Ti in an interstitial position in GaAs (charge +1, spin 3/2, about Td symmetry, nucleus: Ga with 4 As at 2.45 to 2.46 Å, 6.21 Å from the atom with the most spin, mean of 12 alike) was studied in PBEsol on HSE06 geometries (remark: the isotropic part lacks core polarization), where its isotropic hyperfine parameter a(⁶⁹Ga) equals 4.45 MHz and its anisotropic part (A∥ − a_iso)/2 of the ⁶⁹Ga hyperfine interaction equals 0.14 MHz.

Within r2SCAN+rVV10, the reaction Hf(NH2)2* + 2 F* → Hf vacancy + HfF2(NH2)2(g) at a top Hf atom (originally bonded to 6 F; already out on the surface, 6.3 Å from its lattice site) on fluorinated monoclinic HfO2(-111), with 18.3 F per nm² (in a rebuilt form of the surface, 1.31 nm² cell) (remark: not checked against measurements; the surface has many rebuilt forms, and lower ones may exist; the surface is metastable, as it has a lower form) is found to have a desorption energy of the etching product of 3.38 eV.